r2SCAN+rVV10 predicts that phosphorus (Cmce, No. 64) (black phosphorus structure, a < c < b, shear on (010) along [101], other stresses relaxed) has a shortest P–P bond length at peak stress among bonds present in the unstrained crystal of 2.21 Å and a max. P-P interatomic distance at max. stress (zero-strain neighbor list) of 2.25 Å.